Within HSE, W4Mo5 (I4/mmm) is found to have a D(E) averaged from about 0.4 eV below to about 0.4 eV above EF of 0.445 states/eV per atom.
Y substituting for Sr (12-fold site) in Sr3Zn2Sn2 (C2/m) (1 in 15) was studied in GGA-PBEsol, where its energy of substitution equals 0.10 eV.
A (100) thin film of Ca₄GeS₅ (about 9 Å thick (on the ordered crystal's own axes), with Pb for the outermost Ca) was studied in HSE, where its computed Eg^dir equals 2.418 eV.
Within HSE, the (010) facet of NiY₂Ge₆ (Amm2, orthorhombic) (7.9 Å film) is found to have a computed energy band gap of 0.00 eV.
MoWC (P-3m1, trigonal) was studied in HISS, where its D(E) averaged from about 0.4 eV below to about 0.4 eV above EF equals 0.384 states/eV per atom.
Within SCAN, a free-standing 2D crystal of Sn₃S₄Se₂ is found to have a computed max. energy gap near EF of 1.323 eV and a computed E_LUMO − E_HOMO of 1.323 eV.
Within HSE, the (010) surface of Rb2CaZn2Se4 (C2/m) (8.2 Å film) is found to have an ionization potential (IP) of 4.69 eV.
A neutral hydrogen interstitial defect (Hᵢ) in AuPd₆Fe₂ (Fmmm, orthorhombic) (27-atom cell, from the pure elements) was studied in r²SCAN, where its defect formation enthalpy ΔHf equals 0.13 eV.